According to hybrid DFT (HSE06), a Ni-for-Ti substitution in rutile titanium(IV) oxide in P4$_2$/mnm, #136 (charge +1, spin 1/2, about C1 symmetry, nucleus: Ti with 6 O at 1.80 to 2.19 Å, 2.19 Å from the atom with the most spin) (remark: hardly checked against measurements for such a metal; this charge is never the stable one; the ground state is unsure) has an isotropic ⁴⁷Ti hyperfine coupling a of 2.51 MHz and an axial ⁴⁷Ti hyperfine coupling b (A∥ = a + 2b) of 0.15 MHz.